Simulation summary

| compound | space group | case | method | remark | result |
|---|---|---|---|---|---|
| initially bare α-Al2O3(0001), after adsorbing 10.2 HF per nm² | - | 1.37 nm² cell | r2SCAN+rVV10 | a rebuilt layer, which a real surface needn't reach | mean atoms-in-molecules (AIM) charge by Bader partitioning for added H with O coordination number 1 0.64 e; mean H-O bond length for added hydrogen bonded to 1 O 0.975 Å |
| cubic Y2O3 | Ia-3 | yttrium vacancy defect, charge 0, spin 1/2, on the Y site with 6 O at a mean 2.28 Å, about C2 symmetry, nucleus: Y with 6 O at 2.23 to 2.35 Å, 5.02 Å from the atom with the most spin, mean of 2 alike | HSE06 hybrid DFT | the isotropic part lacks core polarization | ⁸⁹Y hyperfine A-tensor eigenvalue of smallest magnitude -0.58 MHz; yttrium-89 principal hyperfine coupling of intermediate magnitude -0.59 MHz; ⁸⁹Y HFC principal value (largest in magnitude) -1.10 MHz |
| wurtzite AlN | P6_3mc | nitrogen vacancy defect adjacent to substitutional germanium on the aluminum site, charge +2, atom: Al with 3 N at 1.83 to 1.85 Å, 2.1 Å from the defect | r2SCAN meta-GGA | - | ground-state partial charge on aluminum from Bader analysis 2.28 e; Al Bader charge variation ΔQ with respect to the perfect lattice -0.13 e |
| non-crystalline HfO2 with 6.7 surface OH groups per square nanometer | - | reaction MoO2Cl2 → MoO2Cl* + Cl* at a full inhibitor layer of aniline (bound by aniline + OH* → C6H6N* + H2O; 4.2 per nm²), 1.19 nm² of surface per supercell | rev-vdW-DF2//r2SCAN+rVV10 | not checked against measurements; an unconfirmed saddle; one patch of a glass that a learned potential made | TS energy relative to separated reactants 1.09 eV; energy barrier with respect to the adsorbed state 1.44 eV; transition-state energy difference between the inhibited and uninhibited surfaces (inhibited − uninhibited, each at its best site) 2.44 eV |
| gaseous WClBr3 | - | name: tribromochlorotungsten | r2SCAN-D4//ωB97X-D3(BJ) | the singlet is spin-contaminated, so the true gap is probably about twice this | singlet–triplet electronic energy gap (ES − ET) 0.37 eV |
| pyridine adsorbed on θ-TaN(0001), with a full layer of NH in the places of the next N | - | not dissociated, surface concentration 1.12E14 cm-2 | r2SCAN+rVV10 | not checked against measurements; an idealized termination | E_ads (negative for stable adsorption) -0.49 eV |
| bixbyite In2O3 | - | native oxygen interstitial, total spin moment of 1 μB in the -1 charge state and 0 μB in the -2 charge state | HISS + one-dimensional multiphonon theory with HSE06 coupling | one charge is never the lowest (negative U); the host also self-traps holes; from an extrapolated curve; other routes probably dominate; such values missed their lab check badly, and real capture can be far faster | direct multiphonon hole capture cross-section at 300 K, charge state -2 5.4e-17 cm² |
| the gas-phase reaction AsH2(NEtMe) → AsH3 + MeN=CHMe | - | - | r2SCAN-D4//PBE0-D3(BJ) | not checked against measurements | reaction enthalpy ΔHr at T = 298 K 37.0 kJ mol⁻¹ |
| bare Ru(0001) surface | - | reaction RuO4 → RuO3* + O* at a full inhibitor layer of 3-hexyne (bound by hexyne → C6H9* + ½ H2; 3.2 per nm²), 1.57 nm² of surface per supercell | r2SCAN+rVV10 | not checked against measurements; from a constrained structure, not a true saddle; the top may be a constrained point on the way into the layer | TS energy relative to separated reactants -1.00 eV; transition-state energy difference between the inhibited and uninhibited surfaces (inhibited − uninhibited, each at its best site) 4.26 eV |
| wurtzite GaN | P6_3mc | native gallium interstitial adjacent to substitutional arsenic on the nitrogen site, q = +3 | r2SCAN meta-GGA | - | Bader partial charge q on one gallium atom lying 1.2 Å from the defect center 1.40 e; average Bader charge of 2 Ga atoms 2.1 Å from the defect center 1.40 e; average Bader charge of 2 N atoms 2.4 Å from the defect center -1.63 e; average Bader charge of 2 N atoms 2.7 Å from the defect center -1.59 e; Bader partial charge q on one gallium atom lying 2.7 Å from the defect center 1.57 e; Bader charge of one Ga atom 3.0 Å from the defect center (lower value of the 2 types at that distance) 1.46 e |
| formation of [CoCl(H2O)5]⁺ from [Co(H2O)6]²⁺ and Cl⁻ in water with loss of H2O | - | - | ωB97M-V/SMD//B3LYP-D4 with no outer waters | this method missed its lab check; the method's mean absolute error on like measurements is 8.1 log units | log stability constant (log₁₀ K) at 25 °C 7.4; standard Gibbs free energy change for the reaction at 25 °C -42.3 kJ mol⁻¹ |
| aqueous-phase rupture of the Si–O linkage in SiF3-OSi(OH)3, a cluster mimicking SiO2, by a pair of HF molecules | - | extra explicit H2O: 3, etchant: 1 mol/L, preassociated, mechanism: associative | ωB97M-V/C-PCM//B3LYP-D4 | this method missed its lab check | ΔG‡(25 °C, largest rise from reactants or any earlier minimum) 52.7 kJ mol⁻¹; log10 of the per-bond transition state theory rate in s⁻¹ at 25 °C with 1 M preformed etchant complex 3.6 |
| Σ3 (55-1)/(117)[1-10] asymmetric tilt grain boundary in rock-salt HfN | - | - | r2SCAN meta-GGA | not checked against measurements | interfacial energy of the grain boundary 1.079 J/m²; area-normalised excess volume 0.66 Å |
| the reaction CH2CHCH2O* + O* → CH2CHCHO* + OH* on Rh(111) | - | - | harmonic transition-state theory on rev-vdW-DF2 | this method missed its lab check on barriers | 200 °C forward rate constant per site at unit coverages, log10(k/s⁻¹) 2.4; 300 °C forward rate constant per site at unit coverages, log10(k/s⁻¹) 4.3; 400 °C forward rate constant per site at unit coverages, log10(k/s⁻¹) 5.6; log10 kb (s⁻¹ per site, unit coverages) at 300 °C 0.3 |
| pristine Mo(110) | - | O atom (in MoO2; bonded to Mo, and to 3 Mo of the surface) of the adsorbed product of the step MoO2Cl* → MoO2* + Cl* (earlier: MoO2Cl2 dissociates at its bond to Cl), 0.89 nm⁻² coverage | r2SCAN ΔSCF on r2SCAN+rVV10 geometries | not checked against measurements; the product may have lower forms | O 1s BE shift (after adding the work function of the surface without adsorbates, reference: O attached to Mo in MoO2Cl2 vapor) -2.91 eV; O 1s CLS in the initial-state approximation, relative to O bonded to Mo in gas-phase MoO2Cl2, after addition of the adsorbate-free slab's work function 0.01 eV; electronic relaxation part of the work-function-corrected oxygen 1s XPS shift vs. O attached to Mo in MoO2Cl2 vapour (Φ of the adsorbate-free surface added) -2.92 eV |
| oxygen vacancy near the a-Al2O3/a-InGaZn4O7 interface | - | 1.3 Å into the amorphous Al2O3 from interface 2, total charge +2, reaction: H in the O vacancy + H on a nearby anion → the vacancy + H2 | r2SCAN meta-GGA | one path at one site in one model; may include a change elsewhere in the stack; not checked against measurements | reverse activation energy 1.08 eV |
| cubic LiPdIn2 | Fm-3m | no grain boundaries, completely diffuse surface scattering, orientation average | r2SCAN + a Boltzmann size-effect model | not checked against measurements; its bulk resistivity comes from a calculation that missed its lab check | electrical resistivity as a 5 nm thin film at 295 K 21.3 micro-ohm cm; electrical resistivity as a 10 nm thin film at 295 K 15.6 micro-ohm cm; electrical resistivity as a 20 nm thin film at 295 K 12.6 micro-ohm cm; electrical resistivity as a 50 nm thin film at 295 K 10.7 micro-ohm cm |
| Si2H6 on F- and NH-terminated β-Si3N4(0001) (6.0 and 6.0 per nm², respectively) | - | not dissociated, surface concentration 0.67E14 cm-2 | r2SCAN+rVV10 | - | min. nonbonded d(H···H), adsorbate-surface 2.12 Å; largest Si-Si bond length change, adsorbed minus free molecule 0.004 Å; largest change in silicon-hydrogen bond length on adsorption 0.003 Å |
| Al(N(CH3)2)2Cl(ads) on aluminum/iridium-terminated IrAl(110) | - | - | detailed balance with unit sticking on RPBE//rev-vdW-DF2 | the same calculation in rev-vdW-DF2 missed its lab check on binding energies | log10 of the desorption rate constant in s⁻¹ at 200 °C 6.7; log10 of the desorption rate constant in s⁻¹ at 300 °C 9.0; log10 of the desorption rate constant in s⁻¹ at 400 °C 10.6 |
| alpha-TeO2 | P41212 | Ge on Te's site | r2SCAN with HSE06 band edges | a further charge may be stable | most positive stable charge state 0.00 e; lower limit of the stable charge states -2 e |
| a-SiC:H with 42 at.% H (modeled as Si40C44H60) | - | one H2 molecule, in the ring of 9 Si and 9 C atoms forming one cell's bottleneck, centred 1.65 Å from the nearest atom of the undisturbed network, closest approach 1.85 Å (H to H) | r2SCAN on r2SCAN+rVV10 geometries | not checked against measurements; the glass is a bond-switching model | permeation energy barrier ΔE_perm (top of the easiest pathway through the glass, with the free gas as zero) 0.88 eV; bottleneck energy of the easiest diffusion path through the glass, relative to the most stable site 0.93 eV |
| dissociative electron attachment to gas-phase Mo(CF3)Cl5 yielding Mo(CF3)Cl4⁻ + Cl | - | - | PBE0-D3(BJ)//ωB97X-D3(BJ) | not checked against measurements | thermochemical threshold Eth(0 K) -2.69 eV |
| S substituting for Si at the coincidence interface of Si-terminated CoSi2(111) with Ru(0001) | - | most stable site, one solute atom per 0.86 nm², matched at 7:13 surface cells, rotated by 5.2°, Ru strained by 2% and 2% | r2SCAN meta-GGA | an idealized interface, with no sites tried inside the Ru | closest S-Co separation at the solute atom 2.25 Å; closest S-Ru separation at the solute atom 2.30 Å; closest S-Si separation at the solute atom 3.01 Å; Bader charge on the S solute atom -0.62 e; Voronoi volume of the S solute 12.4 Å³ |
| borosilicate glass (4 B : 15 Si) with a single Li interstitial | - | EF at midgap | PBEsol on r2SCAN geometries | not checked against measurements; the glass is a bond-switching model | preferred charge state 1 e |
| HfF4(100) surface | - | reaction Hf* + 4 F* + 4 SiBr4(g) → Hf vacancy + HfBr4(g) + 4 SiFBr3(g) at a top Hf atom (originally bonded to 6 F), periodic surface cell, 1.52 nm² in area | ωB97M-V//r2SCAN+rVV10 | r2SCAN+rVV10 missed its lab check on which materials etch | overall reaction energy per removed atom 2.31 eV |
| single N atom adsorbed on a suspended h-BN monolayer | - | - | HSE06 hybrid DFT | such sites, shapes and spins missed their lab check | N_↑ − N_↓ (q = +1) 2 μB; N_↑ − N_↓ (q = 0) 1 μB; N_↑ − N_↓ (q = -1) 0.0 μB |
| gaseous SiF(NH3)⁺ | - | singlet, cation of: amminefluorosilicon | ωB97X-D3(BJ) | - | zero-point energy correction 1.131 eV; lowest vibrational frequency in the harmonic approximation 43 1/cm; highest harmonic vibrational frequency 3529 1/cm |
| noncrystalline SiO2 surface with 4.1 OH per 100 Å² | - | etch step (*O)3SiF + H2S(g) → (*O)2SiF(SH) + *OH (H2S breaking the Si-O back bond), cleavage of the 1.63 Å bond of the Si initially coordinated by F at 1.58 Å and O at 1.60, 1.61 and 1.63 Å, cell area 1.45 nm² | RPBE//r2SCAN+rVV10 | not checked against measurements; one patch of a glass that a learned potential made; one site of one small amorphous model; the reference surface relaxed to a lower form; the surface is metastable, as it has a lower form | reactant adsorption energy (negative if bound) 0.09 eV; E_rxn (product minus isolated reactants) -0.42 eV |
| isolated Rh adatom at the A step of stepped Cu(111) (square microfacet) | - | - | transition-state theory on PBEsol with r2SCAN+rVV10's prefactor | the same calculation in r2SCAN+rVV10 missed its lab check on barriers; the adatom is metastable, as it's lower once it enters or rearranges the surface | hopping rate per path for step descent at 25 °C 1.5e-07 s⁻¹; hopping rate per path for step descent at 100 °C 0.0011 s⁻¹; hopping rate per path for step descent at 250 °C 28 s⁻¹; hopping rate per path for step descent at 400 °C 7900 s⁻¹ |
| underdense amorphous InGaZnO4 of density 5.24 g/cm³ | - | O atom (bonded to 1 In, 1 Ga and 2 Zn; 3.61 Å from the defect) at interstitial H (charge +1; as a hydroxyl; nearest metals Ga at 2.5 Å, Zn at 2.7 Å, In at 2.9 Å, Ga at 3.0 Å and In at 3.0 Å) | r2SCAN meta-GGA | not checked against measurements; a learned potential made the glass; without the cell's charged background, about 0.2 eV higher per unit of positive charge; with the core hole its sign may differ | initial-state ΔBE(O 1s) vs. the O mean in the defect-free film 0.52 eV; O 1s BE shift (initial state only, same atom, defective minus pristine) 0.11 eV |
| orthorhombic WTe2 | Pmn2_1 | relaxed using the r2SCAN functional, a the shortest axis and c the longest | LAK + Boltzmann transport with a constant mean free path | the same calculation in r2SCAN missed its lab check; without dispersion, so weakly bound layers or chains may lie too far apart; its Fermi surface is small, so slight doping could change this greatly; so anisotropic that a polycrystal's value can lie far from the mean | 295 K ordinary Hall coeff. (low field, B along a, − for electrons, + for holes) -4.29 ×10⁻¹⁰ m³/C; ordinary Hall effect (OHE) coefficient in a weak b-axis magnetic field at 295 K (negative for electrons) -84.4 ×10⁻¹⁰ m³/C; initial slope dρ_H/dB of the ordinary Hall resistivity at 295 K for B ∥ c (negative if electron-like) -54.2 ×10⁻¹⁰ m³/C; direction-averaged ordinary low-field Hall coefficient RH at 295 K (negative for electrons) -47.6 ×10⁻¹⁰ m³/C |
| oxygen vacancy near the Si4O5N2/Si(001) interface | - | 0.3 Å into the amorphous Si4O5N2 from interface 1, total charge 0, reaction: Si-Si + H2 → Si-H + H-Si | HSE06 hybrid DFT | one path at one site in one model; not checked against measurements | initial-state energy relative to the isolated neutral site and gas-phase H2 0.58 eV; saddle-point energy relative to the neutral site and H2 at infinite separation 2.02 eV; formation energy of the final state from the neutral site and gas-phase H2 -0.27 eV |